Simulation summary

[B3LYP-D4/C-PCM with no outer waters] [Ni(C₂H₄N₄)(OH)(H₂O)₄]⁺ in aqueous solution, octahedral, triplet, ligand bound by 1 ring N, protonated at ring N; ligand, in any protonation state: 3-amino-1,2,4-triazole: bond distance between the nickel centre and the N donor in the ligand ring = 2.062 angstrom, Ni–O(hydroxide) bond distance = 2.005 angstrom, shortest Ni–Ow bond distance = 2.134 angstrom, longest Ni–OH2 bond length = 2.157 angstrom